First-principles data

fluorinated monoclinic HfO2(-111), with 18.3 F per nm², Cl atom (bonded to Hf, and to Hf of the surface) of intact adsorbed HfCl4, coverage 0.76 per nm² by PBEsol ΔSCF on r2SCAN+rVV10 geometries (remark: its lab check passed, but had no case like this; the surface is metastable, as it has a lower form; partly dissociated, with a bond stretched by over 18%; a bond of the surface opens) => Cl 2p3/2 BE (vs. E$_{vac}$ of the adsorbate-free surface, one-point calibration to experiment) 205.38 eV
Si$_{3}$N$_{4}$(0001) (β phase, NH$_{2}$: 6.0 nm⁻², NH: 6.0 nm⁻²), Cl atom (in Cl2H2NZr; bonded to Zr; accepting an H bond from N; Cl-Zr 2.56 Å) of the adsorbed product of the step N-ZrCl3* + NH3 → N-ZrCl2(NH2)* + HCl (earlier: ZrCl4 binds at N-H and loses Cl as HCl), surface coverage 0.67 nm⁻² by r2SCAN ΔSCF on r2SCAN+rVV10 geometries (remark: its lab check passed, but had no case like this; the product may have lower forms) => Cl 2p3/2 BE (vs. E$_{vac}$ of the adsorbate-free surface, one-point calibration to experiment) 201.61 eV
bare NiSi(010), in the setting Pnma, whose b is the shortest axis, Cl atom (bonded to Zr, and to Si of the surface) of intact adsorbed ZrCl4, coverage 0.89 per nm² by RPBE ΔSCF on r2SCAN+rVV10 geometries (remark: its lab check passed, but had no case like this; the thin slab distorts; the surface is metastable, as it has a lower form; a bond of the surface opens) => Cl 2p3/2 binding energy (referenced to the Fermi level, calibrated to one measured line) 199.24 eV
pristine W(110), Cl atom (bonded to 3 W of the surface) of reacted ClF3 (split into Cl (on W) and 3 × F (on W)), surface coverage 0.88 nm⁻² by r2SCAN ΔSCF on r2SCAN+rVV10 geometries (remark: its lab check passed, but had no case like this; other products may be lower) => Cl 2p3/2 binding energy (referenced to the Fermi level, calibrated to one measured line) 199.64 eV
clean (0001) face of Al$_{2}$O$_{3}$ in the alpha phase, Cl atom (bonded to Mo; one of 2 alike) of intact adsorbed MoOCl4, surface coverage 0.73 nm⁻² by r2SCAN ΔSCF on r2SCAN+rVV10 geometries (remark: its lab check passed, but had no case like this; partly dissociated, with a bond stretched by over 18%; a bond of the surface opens; less sure, as electrons probably drifted into a level that the hole pulls down; a charge-transfer final state, so the main line may lie higher) => Cl 2p3/2 BE (vs. E$_{vac}$ of the adsorbate-free surface, one-point calibration to experiment) 204.17 eV
α-cristobalite SiO2(101) with 4.9 single silanols per nm², Cl atom (in Cl2MoO; bonded to Mo; accepting an H bond from O) of the adsorbed product of the step O-MoOCl3* + H → O-MoOCl2* + HCl (earlier: MoOCl4 binds at O-H and loses Cl as HCl), coverage 0.61 per nm² by r2SCAN ΔSCF on r2SCAN+rVV10 geometries (remark: its lab check passed, but had no case like this; the product may have lower forms) => Cl 2p3/2 BE (vs. E$_{vac}$ of the adsorbate-free surface, one-point calibration to experiment) 204.68 eV
clean RuAl(110) slab, Cl atom (in Cl3Nb; bonded to Nb; Cl-Nb 2.31 Å) of reacted NbCl5 (split into Cl3Nb (on Al and Ru) and 2 × Cl (on Al and Ru)), surface coverage 1.00 nm⁻² by RPBE ΔSCF on r2SCAN+rVV10 geometries (remark: its lab check passed, but had no case like this; other products may be lower) => Cl 2p3/2 binding energy (referenced to the Fermi level, calibrated to one measured line) 198.34 eV
0.25 ML O(hcp)/Ru(0001)-(2×2), Cl atom (bonded to 3 Ru of the surface) of reacted HCl (split into Cl (on Ru) and H (on Ru)), surface coverage 0.99 nm⁻² by RPBE ΔSCF on r2SCAN+rVV10 geometries (remark: other products may be lower) => Cl 2p3/2 binding energy (referenced to the Fermi level, calibrated to one measured line) 198.60 eV
gaseous aluminium monochloride (AlCl), Cl atom (bonded to Al), single molecule in vacuum by r2SCAN ΔSCF on r2SCAN+rVV10 geometries (remark: its lab check passed, but lacked some of these elements) => vacuum-referenced Cl 2p3/2 core-level binding energy calibrated against one experimental peak 205.45 eV, Cl 2p3/2 binding energy shift relative to Cl bonded to H in gas-phase HCl -1.94 eV, ΔBE_initial(Cl 2p3/2) vs. Cl bonded to H in HCl(g) -0.76 eV, final-state contribution to the Cl 2p3/2 core-level shift relative to Cl bonded to H in gas-phase HCl -1.18 eV
Si(100)-p(2×2) (clean, buckled dimers), Cl atom (in Cl5Si2; bonded to Si; Cl-Si 2.07 Å; one of 4 alike) of reacted Si2Cl6 (split into Cl5Si2 (on Si) and Cl (on Si)), surface coverage 0.85 nm⁻² by HSE06 ΔSCF on r2SCAN+rVV10 geometries (remark: its lab check passed, but had no case like this; other products may be lower) => Cl 2p3/2 BE (vs. E$_{vac}$ of the adsorbate-free surface, one-point calibration to experiment) 204.77 eV
clean GaAs(110) slab, Cl atom (bonded to Hf, and to Ga of the surface; one of 2 alike) of intact adsorbed HfCl4, surface coverage 0.74 nm⁻² by PBEsol ΔSCF on r2SCAN+rVV10 geometries (remark: its lab check passed, but had no case like this) => Cl 2p3/2 BE (vs. E$_{vac}$ of the adsorbate-free surface, one-point calibration to experiment) 203.97 eV
Mo(110), with half a layer of O in threefold hollows (2×1), Cl atom (bonded to Al) of intact adsorbed AlCl3, coverage 0.89 per nm² by PBEsol ΔSCF on r2SCAN+rVV10 geometries (remark: its lab check passed, but had no case like this; at best metastable, as a reacted form is lower) => Cl 2p3/2 binding energy (referenced to the Fermi level, calibrated to one measured line) 199.41 eV
bare m-ZrO$_{2}$(-111) surface, Cl atom (bonded to Zr of the surface) of reacted Si2Cl6 (split into Cl4Si2 (on O and Zr) and 2 × Cl (on Zr)), surface coverage 0.75 nm⁻² by PBEsol ΔSCF on r2SCAN+rVV10 geometries (remark: its lab check passed, but had no case like this; other products may be lower) => Cl 2p3/2 BE (vs. E$_{vac}$ of the adsorbate-free surface, one-point calibration to experiment) 203.07 eV
pristine Ir(111), Cl atom (in Cl3Si; bonded to Si, and to Ir of the surface) of reacted SiCl4 (split into Cl3Si (on Ir) and Cl (on Ir)), surface coverage 0.98 nm⁻² by r2SCAN ΔSCF on r2SCAN+rVV10 geometries (remark: its lab check passed, but had no case like this; other products may be lower) => Cl 2p3/2 binding energy (referenced to the Fermi level, calibrated to one measured line) 198.88 eV
Si$_{0.5}$Ge$_{0.5}$(100)-(2×1):H with one H per dimer atom, Cl atom (bonded to Si of the surface) of reacted GeCl4 (split into Cl3Ge (on Ge) and Cl (on Si)), surface coverage 0.82 nm⁻² by r2SCAN ΔSCF on r2SCAN+rVV10 geometries (remark: its lab check passed, but had no case like this; one random arrangement of the alloy; other products may be lower) => Cl 2p3/2 BE (vs. E$_{vac}$ of the adsorbate-free surface, one-point calibration to experiment) 203.83 eV
pristine Rh(111), Cl atom (bonded to 3 Rh of the surface; one of 2 alike) of reacted Si2Cl6 (split into 2 × Cl2Si (on Rh) and 2 × Cl (on Rh)), surface coverage 1.01 nm⁻² by r2SCAN ΔSCF on r2SCAN+rVV10 geometries (remark: its lab check passed, but had no case like this; other products may be lower) => Cl 2p3/2 binding energy (referenced to the Fermi level, calibrated to one measured line) 198.47 eV